Calculated properties

OFR2 gives L12 PdCu<sub>3</sub> (+1.5% [110] uniaxial strain) an energy relative to the unstrained structure of 1.415 meV per atom and a longitudinal stress in uniaxial tension (+) or compression (−) of 2.162 GPa.

rev-vdW-DF2 gives monoclinic As<sub>2</sub>Se<sub>3</sub> (arsenic selenide) (C2/m, #12) (+2% uniaxial deformation along [010], cell otherwise fixed) an energy relative to the unstrained structure of 2.858 meV per atom and a longitudinal stress in uniaxial tension (+) or compression (−) of 1.981 GPa.

DFT (r2SCAN) predicts that orthorhombic Ir6 Ni1 Ru1 (Cmmm, #65) (biaxial ε<sub>∥</sub> = +1.2%, (001) plane) has an energy relative to the unstrained structure of 8.577 meV per atom and a mean in-plane stress σ<sub>∥</sub> (positive = tensile) of 8.354 GPa.

DFT (r2SCAN) gives rhombohedral Nb1 O11 Pb1 Ta1 V2 (R3m, #160) (biaxial ε<sub>∥</sub> = -1%, (0001) plane) an energy relative to the unstrained structure of 2.146 meV per atom and a mean in-plane stress σ<sub>∥</sub> (positive = tensile) of -2.065 GPa.

PET-MAD-S 1.6 (machine-learned potential) gives tetragonal As1 B2 P1 (I-42d, #122) (+0.8% [001] uniaxial strain) an energy relative to the unstrained structure of 0.623 meV per atom and a longitudinal stress in uniaxial tension (+) or compression (−) of 2.022 GPa.

MACE-MPA-0 (machine-learned potential) gives tetragonal O4 Rb3 Tc1 (I-42m, #121) (-1% [100] uniaxial strain) an energy relative to the unstrained structure of 0.306 meV per atom and a longitudinal stress in uniaxial tension (+) or compression (−) of -0.435 GPa.

SevenNet-l3i5 (machine-learned potential) predicts that Sc5AgS8 (F-43m) (-1% biaxial strain in the (111) plane) has an energy relative to the unstrained structure of 1.465 meV per atom and a mean in-plane stress σ<sub>∥</sub> (positive = tensile) of -1.065 GPa.

DFT (r2SCAN) predicts that orthorhombic Ag2 Cd1 Se2 Si1 Te2 (Fmm2, #42) (biaxial ε<sub>∥</sub> = +2%, (001) plane) has an energy relative to the unstrained structure of 3.078 meV per atom and a mean in-plane stress σ<sub>∥</sub> (positive = tensile) of 0.878 GPa.

DFT (LDA) gives tetragonal silver indium selenide (biaxial ε<sub>∥</sub> = -0.5%, (110) plane) an energy relative to the unstrained structure of 0.310 meV per atom and a mean in-plane stress σ<sub>∥</sub> (positive = tensile) of -0.366 GPa.

PET-OMat-S+D3(BJ) (machine-learned potential) gives trigonal Mg2 S4 Si1 (P-3m1, #164) (+2% [11-20] uniaxial strain) an energy relative to the unstrained structure of 1.378 meV per atom and a longitudinal stress in uniaxial tension (+) or compression (−) of 1.128 GPa.

DFT (PBEsol) gives monoclinic ordered Si<sub>0.5</sub>Ge<sub>0.25</sub>Sn<sub>0.25</sub> (P2/m, #10) (biaxial ε<sub>∥</sub> = +1%, (010) plane) an energy relative to the unstrained structure of 1.931 meV per atom and a mean in-plane stress σ<sub>∥</sub> (positive = tensile) of 1.355 GPa.

EAM (force field) gives tetragonal Ag3 Cu4 (I4/mmm, #139) (biaxial ε<sub>∥</sub> = -2%, (001) plane) (remark: doubtful: it relaxed to a cell whose proportions differ from the given one's by over 8%) an energy relative to the unstrained structure of 3.012 meV per atom and a mean in-plane stress σ<sub>∥</sub> (positive = tensile) of -2.067 GPa.

MACE-MPA-0 (machine-learned potential) predicts that Mo3CAs (Cmcm) (+1% biaxial strain in the (001) plane) has an energy relative to the unstrained structure of 2.266 meV per atom and a mean in-plane stress σ<sub>∥</sub> (positive = tensile) of 2.603 GPa.

MACE-MPA-0 (machine-learned potential) predicts that trigonal Pb3 S4 Se2 Sn3 (P3m1, #156) (-3% uniaxial deformation along [11-20], cell otherwise fixed) has an energy relative to the unstrained structure of 6.073 meV per atom and a longitudinal stress in uniaxial tension (+) or compression (−) of -2.462 GPa.

SevenNet-0 (machine-learned potential) gives tetragonal Ge1 Mn2 W1 (P4/mmm, #123) (biaxial ε<sub>∥</sub> = +0.75%, (001) plane) (remark: doubtful: it relaxed to a cell whose proportions differ from the given one's by over 8%) an energy relative to the unstrained structure of 0.651 meV per atom and a mean in-plane stress σ<sub>∥</sub> (positive = tensile) of 1.047 GPa.

DFT (r2SCAN) gives rhombohedral Ga2 In5 P1 Sb6 (R3m, #160) (biaxial ε<sub>∥</sub> = +2%, (0001) plane) an energy relative to the unstrained structure of 7.677 meV per atom and a mean in-plane stress σ<sub>∥</sub> (positive = tensile) of 1.885 GPa.